DFT results

## C-type Y2O3, Cl_{O}, charge 0, spin 1/2, about C1 symmetry, nucleus: Y with 6 O at 2.24 to 2.38 Å, 3.65 Å from the atom with the most spin
HSE06 results
remark: hardly checked against measurements for such a metal; the orbital term is left out, and may be large; the isotropic part lacks core polarization
isotropic ⁸⁹Y hyperfine coupling a: -15.8 MHz
axial ⁸⁹Y hyperfine coupling b (A∥ = a + 2b): -2.49 MHz